Simulation summary

Within r²SCAN+rVV10, Mg3Si2O5(OH)4 (space group P31m) (at 300 K) is found to have a percent of heat-carrying phonon scattering due to four-phonon processes of 6 and a wave-like tunneling share of κL in percent of 5.
Within r²SCAN+U, iron fluorosulfate (space group #15) (at 600 K) is found to have a percent of heat-carrying phonon scattering due to four-phonon processes of 16 and a wave-like tunneling share of κL in percent of 19.
Within DFT-r2SCAN, Ba(SCN)Cl (space group #11) (at 300 K) is found to have a percent of heat-carrying phonon scattering due to four-phonon processes of 9 and a wave-like tunneling share of κL in percent of 8.
SiO2 (space group I-42d) (at 300 K) was studied in DFT-r2SCAN, where its percent of heat-carrying phonon scattering due to four-phonon processes equals 10 and its wave-like tunneling share of κL in percent equals 3.